DFT results

formula  space group  functional  result
TaV3O10  P1  HSE06  highest zone-centre vibration of the computed cell 1052 cm⁻¹; energy of mixing from Ta2O5 and V2O5 in the C2/c structure 2.662 meV/atom
PbCu2O3  P2/m  r²SCAN  highest zone-centre vibration of the computed cell 579.0 cm⁻¹
LuNbS3O  C2  PBEsol  highest zone-centre vibration of the computed cell 616.2 cm⁻¹
Mg6TiNb2Pb3  C2/m  SevenNet-0 (machine-learned potential)  highest zone-centre vibration of the computed cell 251.8 cm⁻¹; energy of mixing from Mg2TiPb and Mg2NbPb in the P4/mmm structure -3.582 meV/atom